DFT results

According to DD-PBE0, amorphous In-Ga-Zn-O (In:Ga:Zn = 10:1:1) (remark: a learned potential made the glass; larger cells give narrower gaps) has a computed band gap including tail states of 2.74 eV.

At the HISS level, amorphous Ga-Zn oxide (Ga:Zn = 1:2) (remark: a learned potential made the glass; larger cells give narrower gaps) shows a computed band gap including tail states of 3.67 eV.

According to DFT-HSE06, amorphous In-Ga-Zn-O (In:Ga:Zn = 2:1:1) (remark: a learned potential made the glass; this method's gaps are too narrow, to judge by measurements; larger cells give narrower gaps) has a computed band gap including tail states of 2.33 eV.

According to DD-PBE0 on r²SCAN+rVV10 cells, phosphosilicate glass with one P to eight Si (remark: the glass is a bond-switching model) has a computed band gap including tail states of 10.04 eV.